YbCd2 (space group P63/mmc), neutral ytterbium-on-cadmium antisite defect (6-fold site), supercell of 36 atoms; PBEsol; DOS near E_F (about ±0.4 eV) 3.673 states/eV per atom